Calculated properties

compound & symmetry & theory & result \\
\hline
SrCa$_{2}$Al$_{2}$ & C2/m, No. 12 & r²SCAN & average Bader charge of Sr 1.30 e; average Bader charge of Ca 1.00 e; average Bader charge of Al -1.65 e \\
YbFe$_{2}$Al$_{10}$ & Cmcm, No. 63 & r²SCAN & average Bader charge of Fe -4.00 e; average Bader charge of Al 0.67 e \\
NpNCl & R-3m & r²SCAN+rVV10 & average Bader charge of Np 2.18 e; average Bader charge of N -1.51 e; average Bader charge of Cl -0.67 e \\
CaNiN & P4$_{2}$/mmc, No. 131 & r²SCAN & average Bader charge of Ca 1.44 e; average Bader charge of Ni 0.10 e; average Bader charge of N -1.54 e \\
Y5ScAl3 & P-62m & r²SCAN & average Bader charge of Y 1.20 e; average Bader charge of Sc 0.89 e; average Bader charge of Al -2.30 e \\
KEu$_{2}$MoO$_{6}$ & C2/m, No. 12 & r²SCAN & average Bader charge of K 0.85 e; average Bader charge of Eu 1.89 e; average Bader charge of Mo 2.72 e; average Bader charge of O -1.22 e \\
Ce$_{5}$Nb$_{2}$O$_{12}$ & C2/m, No. 12 & r²SCAN+U & average Bader charge of Ce 2.16 e; average Bader charge of Nb 2.60 e; average Bader charge of O -1.33 e \\
HfZr$_{3}$ & Imm2, No. 44 & r²SCAN & average Bader charge of Zr 0.17 e \\
CrNi5 & Amm2 & r²SCAN & average Bader charge of Cr 0.70 e; average Bader charge of Ni -0.14 e \\
K$_{3}$LaNp$_{2}$Te$_{6}$ & C2/m, No. 12 & r²SCAN+rVV10 & average Bader charge of K 0.79 e; average Bader charge of La 1.75 e; average Bader charge of Np 1.69 e; average Bader charge of Te -1.25 e \\
Cr2 Cs2 Se6 U1 & C2/m, monoclinic & r²SCAN+rVV10 & average Bader charge of Cs 0.79 e; average Bader charge of Cr 1.26 e; average Bader charge of U 1.98 e; average Bader charge of Se -1.01 e \\
Mg$_{14}$HfZn & Amm2, No. 38 & r²SCAN & average Bader charge of Mg 0.50 e \\
C$_{18}$H$_{14}$O & P2$_{1}$, No. 4 & r²SCAN+rVV10 & average Bader charge of C 0.00 e; average Bader charge of H 0.09 e \\
monoclinic Co4Al13 & C2/m & r²SCAN & average Bader charge of Co -4.86 e; average Bader charge of Al 1.49 e \\
Fe$_{2}$GaAl & P4/mmm, No. 123 & r²SCAN & average Bader charge of Fe -0.39 e; average Bader charge of Ga -0.41 e; average Bader charge of Al 1.20 e \\
Ce$_{2}$RuRh$_{3}$P$_{4}$ & P-4m2, No. 115 & r²SCAN & average Bader charge of Ce 1.58 e; average Bader charge of Ru -0.18 e; average Bader charge of Rh -0.43 e; average Bader charge of P -0.42 e \\